First-principles data

Task: estimate the r²SCAN result for B on a lattice site adjacent to Bi on a lattice site (BGe–BiGe) in Ge (at the measured lattice, charge 0, C3v symmetry, local vibrational mode: the 2nd highest of 2).
Answer: harmonic vibrational frequency shift on substituting ¹⁰B for the defect's ¹¹B 21.4 cm^-1

Q: What does harmonic transition-state theory on optB88-vdW//rev-vdW-DF2 give for *Al(Me-amd)Cl → *Al(Me-amd) + *Cl on RuAl(110) (Al/Ru termination) (Me-amd: N,N'-dimethylacetamidinate) (remark: the same calculation in rev-vdW-DF2 missed its lab check on barriers)?
A: The base-10 logarithm of the forward reaction rate constant in s⁻¹ at 200 °C is 11.3, the base-10 logarithm of the forward reaction rate constant in s⁻¹ at 300 °C is 11.7, the base-10 logarithm of the forward reaction rate constant in s⁻¹ at 400 °C is 12.0 and the log10 of the reverse rate constant in s⁻¹ at 300 °C, per site at unit coverages is 12.7.

Task: estimate the HSE result for a substitutional Cu impurity at the Zn site adjacent to an O vacancy defect (CuZn–VO) in OZn (charge 0, spin 1/2, about Cs symmetry, nucleus: Zn with 3 O at 2.00 to 2.01 Å, 2.99 Å from the atom with the most spin) (remark: this charge is never the stable one; the isotropic part lacks core polarization).
Answer: ⁶⁷Zn isotropic hyperfine interaction A_iso -2.89 MHz and ⁶⁷Zn anisotropic hyperfine constant b (A∥ = a + 2b) 0.26 MHz

Q: What does r²SCAN give for an O atom (bonded to 3 Zn; to 4 Zn without the defect; 3.45 Å from the defect) at an O vacancy holding two H (charge +2; as one H on metal and a hydroxyl; the missing O was bonded to 4 Zn; nearest metals Zn at 1.7 Å, Zn at 2.0 Å, Zn at 2.2 Å, Zn at 2.6 Å and In at 3.1 Å) in In-Zn-O in the amorphous phase (In:Zn at. ratio 1:5) (remark: such values missed their lab check; a learned potential made the glass; includes a lasting rearrangement of the glass)?
A: The ¹⁷O quadrupolar coupling constant C_Q is 3.20 MHz and the quadrupolar asymmetry parameter ηQ is 0.54.

Q: What does GGA-PBEsol give for the band of the Si-O stretch of OH bonded to Si (mixed with the bend of OH bonded to Si; motion of the slab's own bonds; the lower in wavenumber of 2 such; one mode per cell) at the reacting site before the step Zr-O-H* + HfCl4 → Zr-O-HfCl3* + HCl (earlier: ZrCl4 binds at O-H and loses Cl as HCl, then H2O replaces the grafted group's Cl with OH, releasing HCl (three times)) on (101)-oriented alpha-cristobalite SiO2 with 4.9 Q3 Si-OH surface sites per nm² (1.6 nm² cell) (remark: such values missed their lab check in r2SCAN+rVV10)?
A: The harmonic vibrational frequency is 881 cm^-1.

Task: estimate the HSE06 on r²SCAN geometries result for an O atom (bonded to 3 In; to 4 In without the defect; 2.92 Å from the defect) at an O vacancy (charge +2; the missing O was bonded to 3 In; nearest metals In at 2.3 Å, In at 2.5 Å, In at 3.2 Å, In at 3.6 Å and In at 3.7 Å) in In-Zn-O in the amorphous phase (In:Zn at. ratio 5:1) (remark: such values missed their lab check; a learned potential made the glass; includes a lasting rearrangement of the glass).
Answer: ¹⁷O quadrupolar coupling constant C_Q 4.14 MHz

Q: What does r²SCAN+rVV10//rev-vdW-DF2 give for the reaction Co(CH3N(CH2)CH2CH2N(CH3)CH3)Cl2* → CoCl2* + CH3N(CH2)CH2CH2N(CH3)CH3* on Co/Si-terminated CoSi2(110) (remark: the same calculation in rev-vdW-DF2 missed its lab check)?
A: The energy barrier for the surface reaction from the adsorbed initial state is 0.56 eV.

Task: estimate the harmonic transition-state theory on RPBE//rev-vdW-DF2 result for CHNH2* → CHNH* + H* over the clean Al-terminated D023-ZrAl3(110) surface.
Answer: base-10 logarithm of the forward reaction rate constant in s⁻¹ at 200 °C 2.8, base-10 logarithm of the forward reaction rate constant in s⁻¹ at 300 °C 4.6, base-10 logarithm of the forward reaction rate constant in s⁻¹ at 400 °C 5.8 and log10 of the reverse rate constant in s⁻¹ at 300 °C, per site at unit coverages -0.2

Q: What does GGA-PBEsol give for the band of the Hf-Cl stretch of Cl bonded to Hf (mixed with the antisymmetric Hf-O stretch of OH bonded to two Hf; 2 modes per cell) at the reacting site before the step O-HfCl3* + H2O → O-HfCl2(OH)* + HCl (earlier: HfCl4 binds at O-H and loses Cl as HCl) on HfO2 (amorphous, surface OH: 6.7 nm⁻²) (1.2 nm² cell) (remark: not checked against measurements; one small patch, and a learned potential made the glass; less sure, as it couples to atoms that were held)?
A: The infrared intensity per cell for polarization perpendicular to the surface is 40 km/mol.

Q: What does PBEsol on HSE06 geometries give for Ga on Al's site next to interstitial N in wurtzite AlN (P63mc) (charge +1, spin 1, about Cs symmetry, nucleus: N with 1 N at 1.27 Å and 2 Al at 1.88 Å, part of the defect, 1.27 Å from the atom with the most spin)?
A: The ¹⁴N isotropic hyperfine coupling constant is 4.60 MHz, the ¹⁴N dipolar HFCC A_dip (A∥ = A_iso + 2A_dip) is 10.1 MHz, the quadrupolar coupling constant CQ for nitrogen-14 is -1.04 MHz and the net spin within the atom's Voronoi cell is 0.726 electrons.

Q: What does DD-RSH-CAM give for a substitutional Pb impurity at the Te site (PbTe) in alpha-O2Te (P4_12_12) (remark: this charge state isn't settled)?
A: The d_min(Pb–O), q = +4 is 2.11 Å, the off-centre displacement of the Pb atom at charge +4 is 1.35 Å, the d_min(Pb–O), q = 0 is 2.02 Å, the off-centre displacement of the Pb atom at charge 0 is 0.10 Å, the d_min(Pb–O), q = -2 is 2.25 Å and the off-centre displacement of the Pb atom at charge -2 is 0.38 Å.

Q: What does r²SCAN+rVV10 give for an F atom (in C5HF6O2; bonded to C; one of 6 alike) of reacted hexafluoroacetylacetone (enol) (split into C5HF6O2 (on Cu) and H (on O)) on bare Cu2O(111) (coverage 0.81 per nm²) (remark: another termination may be more stable; the surface is metastable, as it has a lower form; includes a rearrangement of the slab; other products may be lower)?
A: The internuclear distance of the fluorine-carbon bond is 1.34 Å and the vertical distance above the highest heavy atom of the adsorbate-free surface is 3.0 Å.

Q: What does harmonic transition-state theory on RPBE//rev-vdW-DF2 give for the reaction Rh(C2H4)2(Cp)* → Rh(C2H4)2* + (Cp)* on Rh(111) precovered with 5.1 O per nm² (1.57 nm² cell) (remark: only an estimate, as no saddle converged; may be too fast, as any rise to the separated fragments isn't counted)?
A: The base-10 logarithm of the forward reaction rate constant in s⁻¹ at 200 °C is -3.2, the base-10 logarithm of the forward reaction rate constant in s⁻¹ at 300 °C is -0.5 and the base-10 logarithm of the forward reaction rate constant in s⁻¹ at 400 °C is 1.4.

Task: estimate the r²SCAN on r²SCAN+rVV10 geometries result for a C atom (bonded to 2 H, C and O) of intact adsorbed EtOH on bare β-Si3N4(10-10) (coverage 0.76 per nm²) (remark: a bond of the surface opens; less sure, as electrons probably drifted into a level that the hole pulls down).
Answer: Q_Bader of C (final state, incl. core-hole charge) -0.62 e and adsorbate's uptake of Bader electrons in response to core ionisation (overstates the charge transfer) 0.19

Task: estimate the binary-encounter-Bethe (BEB) theory on G0W0 levels//ωB97X-D3(BJ) result for gaseous GaH2(OtBu) (name: (tert-butoxo)dihydridogallium) (remark: this method missed its lab check).
Answer: maximum total electron ionization cross section σ_max 17.2 Å²

Q: What does LAK on r²SCAN geometries give for an O atom (bonded to 4 In; 3.48 Å from the defect) (the higher in coupling of 2 such) at an O vacancy (charge +2; the missing O was bonded to 3 In; nearest metals In at 2.2 Å, In at 2.3 Å, In at 2.4 Å, In at 3.1 Å and In at 3.2 Å) in non-crystalline In2O3 (remark: such values missed their lab check; a learned potential made the glass; the sign means little, as η is near 1)?
A: The ¹⁷O quadrupolar coupling constant C_Q is 2.28 MHz.

Q: What does PBEsol on HSE06 geometries give for a substitutional Co impurity at the Hf site (CoHf) in zircon-type HfO4Si (charge -3, spin 1, about C2v symmetry, nucleus: O with 1 Si at 1.59 Å, 1 Hf at 2.11 Å and 1 Co at 2.27 Å, 2.27 Å from the atom with the most spin, mean of 2 alike)?
A: The a_iso(¹⁷O) is -13.7 MHz, the axial component of the ¹⁷O hyperfine tensor, (A∥ − A_iso)/2 is -1.50 MHz, the ¹⁷O quadrupole coupling constant is -2.56 MHz and the net spin within the atom's Voronoi cell is 0.015 electrons.

Task: estimate the HSE result for an indium dangling bond with two P neighbours and one O neighbour plus an added Cl atom, near a HfO2/InP(001) (In-terminated) interface (1.0 Å into the InP from interface 2, the lower cation-terminated (001) face of InP against HfO2) (remark: one site in one model; a lower structure may be missing; the passivant also bonds to other atoms; this method missed its lab check).
Answer: +2/0 CTL relative to the InP VBM 0.49 eV

Task: estimate the PBEsol on rescaled r²SCAN geometries result for an added fluorine atom in amorphous W64B20N16 (mean over cells, most stable site half filled in equilibrium with ideal F2 gas) (remark: not checked against measurements; a most stable site has a host atom moved to another place, and a lower one may have been missed; a site's energy may be too low, if the glass itself settled; a cell of the glass isn't fully settled; a learned potential made the glass).
Answer: base-10 logarithm of the gas pressure in bar at 25 °C -68.3, base-10 logarithm of the gas pressure in bar at 100 °C -52.9 and base-10 logarithm of the gas pressure in bar at 400 °C -25.7

Task: estimate the RPBE on r²SCAN geometries result for a neutral Ti vacancy defect (VTi) in CTi (Fm-3m) (remark: not checked against measurements; the vacancy reconstructs).
Answer: formation energy relative to bulk Ti 5.31 eV

Q: What does harmonic transition-state theory on rev-vdW-DF2 give for the elementary step IrF6* → IrF5* + F* on CO-covered Ir(211) with 7.3 preadsorbed CO per nm² (1.09 nm² cell) (remark: this method missed its lab check on clean surfaces' barriers; the layer has a lower arrangement that the search missed; the barrier may be too high, as the path starts above the reactants' lowest state; the layer rearranges into a higher form than its reference, and a lower one may exist; may be too fast, as any rise to the separated fragments isn't counted)?
A: The base-10 logarithm of the forward reaction rate constant in s⁻¹ at 200 °C is 5.3, the base-10 logarithm of the forward reaction rate constant in s⁻¹ at 300 °C is 6.6 and the base-10 logarithm of the forward reaction rate constant in s⁻¹ at 400 °C is 7.4.

Q: What does harmonic transition-state theory on RPBE//rev-vdW-DF2 give for the surface reaction SiH2Br2(ads) → SiH2Br(ads) + Br(ads) on ScSi(010) with mixed Sc/Si termination (c < a < b) (remark: an adsorbate has partly split; it probably has a faster way to split; no saddle was found on the path)?
A: The base-10 logarithm of the forward reaction rate constant in s⁻¹ at 200 °C is 13.0, the base-10 logarithm of the forward reaction rate constant in s⁻¹ at 300 °C is 13.1 and the base-10 logarithm of the forward reaction rate constant in s⁻¹ at 400 °C is 13.1.

Task: estimate the r²SCAN result for Zr substituting for Cu at the Σ5 (310)[001] symmetric tilt grain boundary in θ-CuAl2 (substituting for Cu 1.2 Å from the boundary plane, one solute atom per 0.91 nm²) (remark: not checked against measurements; may depend strongly on the coverage; it has split into two defects; the solute relaxes over 1 Å off that site).
Answer: segregation energy relative to a substitutional site in bulk CuAl2 (negative = favorable segregation) -1.57 eV

Task: estimate the r²SCAN result for a substitutional Na impurity at the Si site (NaSi) in O4SiZr (I4_1/amd).
Answer: unpaired-spin count for q = -3 0.0

Q: What does rev-vdW-DF2 give for the band of the Al-C stretch of CH3 bonded to Al (one mode per cell) at the reacting site before the step AlMe2* → AlMe* + Me* (earlier: AlMe3 monomer dissociates at its bond to Me) on clean Ru(0001) surface (1.0 nm² cell) (remark: such values missed their lab check in r2SCAN+rVV10; one Me had left the Al atom beforehand, which the equation doesn't show; other bonds also changed, which the equation doesn't show)?
A: The harmonic vibrational frequency is 640 cm^-1.

Task: estimate the PBEsol at r²SCAN's lattice result for a substitutional Be impurity at the Ga site adjacent to a substitutional Si impurity at the Ga site (BeGa–SiGa) in monoclinic Ga2O3 (charge 0, at a 4-fold site of Ga, C1 symmetry, local vibrational mode: the highest of 4, mainly a stretch of O-Si) (remark: its lab check passed, but had no case like this).
Answer: harmonic frequency 882 cm^-1

Q: What does harmonic transition-state theory on rev-vdW-DF2 give for the elementary step AlClI* + * → AlCl* + I* on NiAl(100) with Al termination (remark: this method missed its lab check on barriers; the saddle is mainly another motion than the bond's breaking)?
A: The base-10 logarithm of the forward reaction rate constant in s⁻¹ at 200 °C is 12.1, the base-10 logarithm of the forward reaction rate constant in s⁻¹ at 300 °C is 12.1, the base-10 logarithm of the forward reaction rate constant in s⁻¹ at 400 °C is 12.2 and the log10 of the reverse rate constant in s⁻¹ at 300 °C, per site at unit coverages is 6.4.

Task: estimate the r²SCAN result for an O atom (bonded to 1 Ga and 2 Zn; 3.64 Å from the defect) at interstitial H (charge +1; as a hydroxyl; nearest metals Zn at 2.3 Å, Zn at 2.4 Å, Zn at 2.4 Å, Ga at 2.6 Å and Zn at 3.1 Å) in amorphous Ga-Zn oxide (Ga:Zn = 1:5) (remark: not checked against measurements; a learned potential made the glass; includes a lasting rearrangement of the glass; without the cell's charged background, about 0.2 eV higher per unit of positive charge; with the core hole its sign may differ).
Answer: O 1s binding energy shift without final-state effects, relative to the O average in the defect-free film -0.32 eV and ΔEB(O 1s, initial state) with respect to the same site in the defect-free cell 0.11 eV

Q: What does transition-state theory with Eckart tunneling on PBE0-D3(BJ)//ωB97X-D3(BJ) give for the gas-phase protolysis Ta(OH)3I2 + H2O → Ta(OH)4I + HI (remark: the same calculation in ωB97M-V missed its lab check on rates; overstated, as the saddle lies below the reactants)?
A: The log₁₀ of the second-order rate constant (cm³ molecule⁻¹ s⁻¹) in the infinite-pressure limit at 100 °C is -11.6, the log₁₀ of the second-order rate constant (cm³ molecule⁻¹ s⁻¹) in the infinite-pressure limit at 200 °C is -12.1, the log₁₀ of the second-order rate constant (cm³ molecule⁻¹ s⁻¹) in the infinite-pressure limit at 300 °C is -12.5 and the log₁₀ of the second-order rate constant (cm³ molecule⁻¹ s⁻¹) in the infinite-pressure limit at 400 °C is -12.7.

Q: What does HSE give for a substitutional In impurity at the Ga site adjacent to a N vacancy defect (InGa–VN) in GaN (charge 0, spin 1/2, about Cs symmetry, nucleus: Ga with 3 N at 1.95 Å, with the most spin) (remark: the isotropic part lacks core polarization)?
A: The ⁶⁹Ga principal hyperfine coupling constant (smallest in magnitude) is 1187 MHz, the ⁶⁹Ga principal hyperfine coupling constant (second largest in magnitude) is 1190 MHz and the principal value of A(⁶⁹Ga) with the greatest magnitude is 1360 MHz.

Task: estimate the transition-state theory with Eckart tunneling on r²SCAN-D4//ωB97X-D3(BJ) result for the gas-phase reaction Hf(CH3O)(MeCp)2(CH3) + cyclo[OSiH2OSiH2OSiH2] → Hf(OSiH2OSiH2OSiH2(cyclo[C(CH3)CHCHCHCH]))(CH3O)(MeCp)(CH3) (second reactant: a molecular model of a siloxane ring of three Si; surface modeled: silica) (remark: not checked against measurements; a far lower saddle may exist).
Answer: log₁₀ of the second-order rate constant (cm³ molecule⁻¹ s⁻¹) in the infinite-pressure limit at 100 °C -38.3, log₁₀ of the second-order rate constant (cm³ molecule⁻¹ s⁻¹) in the infinite-pressure limit at 200 °C -33.6, log₁₀ of the second-order rate constant (cm³ molecule⁻¹ s⁻¹) in the infinite-pressure limit at 300 °C -30.5 and log₁₀ of the second-order rate constant (cm³ molecule⁻¹ s⁻¹) in the infinite-pressure limit at 400 °C -28.3

Q: What does r²SCAN give for Sn on a lattice site adjacent to the F interstitial (Sn_Si–F_i) in Si (net spin 1 μB at charge 0 and 0 μB at charge -1, in a metastable form at charge 0) (remark: one charge is never the lowest (negative U))?
A: The mass-weighted atomic displacement between the relaxed 0 and -1 charge states is 1.24 amu^½ Å and the maximum atomic displacement between charge states 0 and -1 is 0.08 Å.